Calculated properties

Calculations on LiInRuH6 in P312 with r2SCAN+D3(BJ)-ATM yield an E_form of -0.15 eV per atom.
Calculations on Mo3Cu in P2/m with HSE06 hybrid DFT yield an E_form of 0.28 eV per atom.